Calculated properties

With HSE06 hybrid DFT, we obtain for a neutral Ir monovacancy (V_Ir) in Sr-Ir-In compound SrIr₂In₉ (#191) (36-atom supercell) a N(E) within ~0.4 eV of EF of 0.282 states/eV per atom.